PET-MAD-S 1.6 (machine-learned potential) gives CuHfF$_{6}$ (No. 2) (+3% shear deformation between [100] and [010]) (remark: doubtful) a total energy per atom referenced to zero strain of 0.942 meV atom⁻¹ and a tangential stress of 0.763 GPa.
AM05 predicts that PtNiGeSi (No. 11) ([010] axis strained by +3%, remaining dimensions unchanged) has an average DOS within approximately ±0.2 eV of the Fermi level of 0.377 states/eV per atom, a total energy per atom referenced to zero strain of 8.791 meV atom⁻¹ and a uniaxial stress (tension positive) of 6.385 GPa.
SevenNet-0 (machine-learned potential) gives Al$_{4}$HfC$_{4}$ (No. 164) a cell volume per atom of 11.8 Å³/atom.
PET-OMAD-S (machine-learned potential) gives ditantalum pentoxide (No. 65) ([010] axis strained by +2%, remaining dimensions unchanged) (remark: without LO-TO splitting) a highest optical phonon frequency at Γ of 778 1/cm.
vdW-DF-C09 gives trilithium bismuthide (No. 194) (ε_[11$\bar{2}$0] = +1.6%, uniaxial) a lowest zone-center optical phonon frequency (negative if imaginary) of 35.31 1/cm.
PBE predicts that TiMoC (No. 156) (-1.2% (10$\bar{1}$0) biaxial strain) has a unit cell dimension c of 4.762 Å, a calculated density of 6.916 g/cm^3, a mean nearest-neighbour distance of 2.106 Å, a shortest C–X distance (X in the first shell) of 2.102 Å, a maximum first-shell C–neighbour separation r$_{max}$ of 2.129 Å and a relative change in the (10$\bar{1}$0) interplanar spacing of 1.097 %.
r2SCAN+D4 predicts that Cd$_{2}$Zn$_{3}$Se$_{4}$Te (No. 44) has an electron effective mass of 0.11 m_0.
PBE predicts that SrCaMn$_{2}$O$_{5}$ (No. 47) has a net magnetization of 0.75 μ_B/atom.